| compound | symmetry | case | theory | remark | result |
|---|---|---|---|---|---|
| Si0.5Ge0.5(001)/SiO2 heterostructure with the Si0.5Ge0.5 epitaxially strained to Si | - | O atom (bonded to 2 Si at 1.60 to 1.64 Å with an angle of 145°; 3.2 Å from the defect's centre; 0.8 Å into the amorphous SiO2 from the interface) at a Si dangling bond (backed by two Si and one Ge, a model of the Pb1 centre) (charge -1; 0.7 Å into the Si0.5Ge0.5 from the interface) in a stack | PBEsol ΔSCF on HSE06 geometries | atoms' shifts narrowly missed their lab check; one small model of the interface; the alloy is an ordered stand-in | O 1s binding energy shift relative to the average inside the defect-free amorphous SiO2 -1.25 eV; O 1s initial-state shift with respect to the average binding energy in the interior of the amorphous SiO2 without the defect -0.51 eV; final-state shift ΔEFS(O 1s) vs. the mean line inside a-SiO2 without the defect -0.74 eV |
| m-HfO2(010) between W(110) electrodes | - | O atom (bonded to 4 Hf at 2.12 to 2.29 Å; 4.0 Å from the defect's centre; 4.1 Å into the monoclinic HfO2(010) from the electrode's outer plane) at N on O's site (1.5 Å outside the electrode's outer plane) in a stack | LAK ΔSCF on r2SCAN geometries | atoms' shifts narrowly missed their lab check; one small model of the interface; atoms move off their sites; the shift's zero is unsure by a few tenths of an eV | O 1s core-level binding-energy shift ΔEB from the mean peak position 3 to 5.5 Å from the metal in monoclinic HfO2(010) with the defect absent 0.48 eV |
| monoclinic HfO2 | - | complex of a Lu dopant on a Hf site and a S dopant on an O site, charge +3, on the O site with 3 Hf at 2.04 to 2.14 Å, atom: O with 1 S at 1.58 Å, 1 Hf at 2.21 Å and 1 Lu at 2.33 Å, 1.6 Å from the defect | r2SCAN ΔSCF | such values missed their lab check | O 1s binding energy shift with respect to the corresponding site in the pristine bulk 3.21 eV; O 1s core-level binding energy shift relative to the average over O sites in the perfect crystal 2.96 eV; O 1s initial-state CLS vs. the equivalent site in defect-free bulk 3.05 eV; final-state relaxation contribution to the O 1s BE shift from the perfect-lattice value at the same site 0.16 eV |
| α-Al2O3 | R-3c | La on Al's site next to a vacancy of O, charge +2, atom: O with 5 Al at 1.90 to 2.21 Å, 2.0 Å from the defect | HSE06 ΔSCF on r2SCAN geometries | such values missed their lab check | O 1s core-level shift (CLS) referenced to the ideal bulk crystal 1.22 eV |
| bare CoSi2(111), ending in a Si-Co-Si trilayer | - | O atom (in O3Ru; bonded to Ru, and to Si of the surface; O-Ru 2.01 Å, O-surface Si 1.62 Å) of reacted RuO4 (split into O3Ru (on Co and Si) and O (on Co and Si)), coverage 0.91 per nm² | PBEsol ΔSCF on r2SCAN+rVV10 geometries | not checked against measurements; other products may be lower | O 1s binding energy shift relative to O bonded to Ru in gas-phase RuO4 (work function of the adsorbate-free surface added) -4.68 eV |
| a-Al2O3 on a-InGaZnO4 | - | O atom (bonded to 3 Al at 1.81 to 1.88 Å; 4.8 Å into the amorphous Al2O3 from the interface) in a stack | r2SCAN ΔSCF on HSE06 geometries | atoms' shifts narrowly missed their lab check; one small model of the interface | O 1s BE shift (reference: mean peak position inside the amorphous Al2O3 film) -0.48 eV |
| beta-Ga2O3 | - | Ni dopant on a Ga site, charge +1, on the Ga site with 6 O at 1.94 to 2.07 Å, atom: O with 2 Ga at 1.88 to 1.99 Å and 1 Ni at 1.89 Å, 1.9 Å from the defect | PBEsol ΔSCF on r2SCAN geometries | such values missed their lab check; less sure, as charge may have moved towards the hole | O 1s binding energy shift with respect to the corresponding site in the pristine bulk 0.37 eV; O 1s core-level binding energy shift relative to the average over O sites in the perfect crystal 0.15 eV |
| Cu2O | Pn-3m | Mg on Cu's site next to a vacancy of Cu, charge 0, atom: O with 3 Cu at 1.86 Å and 1 Mg at 2.00 Å, 1.6 Å from the defect | r2SCAN ΔSCF | such values missed their lab check | O 1s core-level shift (CLS) referenced to the ideal bulk crystal -0.39 eV; initial-state component of the oxygen 1s XPS chemical shift, referenced to the defect-free host -0.48 eV; core-hole screening component of the oxygen 1s XPS chemical shift vs. the defect-free crystal 0.09 eV |
| (001) silicon with HfO2 over an interlayer of SiO2 | - | O atom (bonded to 1 Si at 1.60 Å and 1 Hf at 1.97 Å with an angle of 128°; 2.3 Å from the defect's centre; at the SiO2/HfO2 interface nearest the channel's upper face) at an O vacancy (charge 0; 0.1 Å into the amorphous SiO2 from the SiO2/HfO2 interface nearest the channel's upper face) in a stack | PBEsol ΔSCF on HSE06 geometries | atoms' shifts narrowly missed their lab check; one small model of the interface; a final state kept from drawing electrons into an empty level | O 1s BE shift vs. the same atom without the defect -0.28 eV; O 1s chemical shift due to initial-state effects, relative to the same atom in the defect-free system 0.00 eV; final-state (screening) contribution to the O 1s binding energy shift relative to the same atom in the defect-free structure -0.28 eV |
| amorphous ternary oxide containing indium and zinc in a mole ratio of 1 to 2 | - | O atom (neighbours Zn at 2.02 Å (which has 4 O), Zn at 2.02 Å (4 O), Zn at 2.05 Å (4 O), In at 2.15 Å (5 O); 1.66 Å from the defect) at an O vacancy (charge +2; the missing O was bonded to 1 In and 3 Zn; nearest metals Zn at 1.8 Å, In at 2.5 Å, Zn at 2.5 Å, Zn at 2.6 Å and In at 3.3 Å) | HSE06 ΔSCF on r2SCAN geometries | not checked against measurements; a learned potential made the glass; includes a lasting rearrangement of the glass; without the cell's charged background, about 0.2 eV higher per unit of positive charge | ΔBE(O 1s) relative to the O mean in the defect-free film 0.63 eV |
| m-HfO2(001) on a-SiO2 | - | O atom (bonded to 2 Si at 1.60 to 1.61 Å with an angle of 145°; 7.5 Å from the defect's centre; 4.9 Å into the amorphous SiO2 from the other interface) at interstitial H (charge +1; 1.3 Å into the amorphous SiO2 from the interface) in a stack | PBEsol ΔSCF on HSE06 geometries | atoms' shifts narrowly missed their lab check; one small model of the interface; includes this model's interface dipole | ΔBE of O 1s (reference: mean line inside monoclinic HfO2, defect absent) 1.92 eV; initial-state binding-energy shift ΔE_init of O 1s w.r.t. the interior average of pristine monoclinic-phase HfO2 0.19 eV; final-state term of ΔEB(O 1s) relative to the mean EB inside defect-free monoclinic HfO2 1.73 eV |
| Al2O3 on Ge(001) | - | O atom (bonded to 3 Al at 1.70 to 1.87 Å; 2.5 Å from the defect's centre; 3.1 Å into the amorphous Al2O3 from the interface) at an O vacancy (charge 0; 3.5 Å into the amorphous Al2O3 from the interface) in a stack | PBEsol ΔSCF on HSE06 geometries | atoms' shifts narrowly missed their lab check; one small model of the interface | O 1s BE shift vs. the same atom without the defect 0.38 eV; O 1s chemical shift due to initial-state effects, relative to the same atom in the defect-free system 0.57 eV; final-state (screening) contribution to the O 1s binding energy shift relative to the same atom in the defect-free structure -0.19 eV |